DFT results

Formula, Symmetry, Case, Theory, Result
triclinic Au4CuInSn6, "P1, no. 1", "neutral vacant tin site (Va(Sn)) (next to 4 Au and 2 Cu), 24-atom supercell", PBEsol, DOS within ~0.4 eV of EF 0.416 states/eV per atom
tetragonal Pt2PdAl, "P4/mbm, no. 127", "zinc substitutional on aluminum (Zn(Al)), sublattice concentration 1/8", r²SCAN, DOS within ~0.4 eV of EF 0.533 states/eV per atom
B3 AlSb, -, "platinum substitutional on aluminum (Pt(Al)), sublattice concentration 1/27", LDA, calculated highest occupied to lowest unoccupied eigenvalue gap 0.000 eV
rhombohedral Pd2Te3, "R-3m, no. 166", -, r²SCAN, ΔEf -0.33 eV atom⁻¹
ScPS4, -, "tin substitutional on scandium (Sn(Sc)) in a sheet, sublattice concentration 1/6", HSEsol, calculated maximum gap around the Fermi energy 1.321 eV; calculated highest occupied to lowest unoccupied eigenvalue gap 0.695 eV; total spin moment ms of the cell 1 Bohr magnetons; largest atomic spin magnetic moment 0.262 Bohr magnetons
tetragonal K3InBr4, "I4/mmm, no. 139", -, LDA, directionally averaged hole effective mass (harmonic mean) 0.443 m_0
monoclinic Sb3AsS6, "P2_1/m, no. 11", "2D slab, 2L", rVV10, E_vac − E_VBM 5.37 eV
tetragonal Rh2ZnGe(110) surface, "P4/mmm, no. 123", film 6.4 angstroms in thickness, r²SCAN, DOS within ~0.2 eV of EF 0.462 states/eV per atom
CrRuIrGa, -, "(110)-oriented film, ~10 Å thick, outermost Cr replaced by V", PBEsol, work function Φ 4.91 eV
rhombohedral Sc4RhAu2Ag, "R-3m, no. 166", -, N12, DOS within ~0.2 eV of EF 0.851 states/eV per atom
orthorhombic Sr2CuO3, "Immm, no. 71", "niobium substitutional on copper (Nb(Cu)), sublattice concentration 1/5", PBEsol, DOS within ~0.4 eV of EF 0.184 states/eV per atom
orthorhombic Y2AgSe, "Cmcm, no. 63", -, PET-OMat-S (machine-learned potential), bulk modulus B 70 GPa